DFT results

Eu2MgZn (No. 123) | r2SCAN+rVV10 | net spin moment 0.00 μB per atom
Mg2PN3 (No. 9) | HSE06 | calculated min. direct gap 4.80 eV
Rb2Pb2Te3 (No. 15), neutral tellurium vacancy, tellurium-rich environment | r2SCAN+rVV10 | E_form 2.33 eV
Hg8Cd15WSe16S8 (No. 1) | r2SCAN+rVV10 | largest atomic magnetic moment 1.36 Bohr magnetons | net magnetization 0.00 T | absolute spin polarisation at the Fermi level 0.00 % | energy gain of the FM state over the most stable alternative spin configuration -9 meV per magnetic atom
Cu2SnSeS2 (Cmc21) | QSGW | minimum direct band gap (QSGW) 1.00 eV
Mg7CoV8O16 (No. 2) | HSE06 | ΔH_f -2.56 eV per atom
Tl2S (R3) | r2SCAN+rVV10 | G 10 GPa | modulus of elasticity in tension 27 GPa
TmCl2F (No. 71) | HSE06 (remark: 4f levels left out) | calculated E_g 5.86 eV